First-principles data

Formula & System & Theory & Remark & Result \\
\hline
InGaZnO4 in the amorphous state & O atom (bonded to 3 In and 1 Ga; to 2 In and 1 Ga without the defect; 2.97 Å from the defect) at interstitial H (charge -1; as H on metal; nearest metals Ga at 1.6 Å, In at 2.1 Å, In at 2.7 Å, Zn at 3.3 Å and In at 3.4 Å) & DFT-r2SCAN & such values missed their lab check; a learned potential made the glass; usually not the lowest form at this charge & ¹⁷O quadrupolar coupling constant C_Q 3.39 MHz; electric field gradient asymmetry parameter 0.04 \\
amorphous In-Ga-Zn-O (In:Ga:Zn = 4:2:3) & O atom (bonded to 1 In, 1 Ga and 1 Zn; 3.91 Å from the defect) at an O vacancy holding one H (charge +1; as H on metal; the missing O was bonded to 2 In and 2 Ga; nearest metals Ga at 1.8 Å, Ga at 2.1 Å, In at 2.5 Å, In at 2.5 Å and Zn at 3.2 Å) & HSE06 on r2SCAN geometries & such values missed their lab check; a learned potential made the glass & ¹⁷O quadrupolar coupling constant C_Q 6.01 MHz \\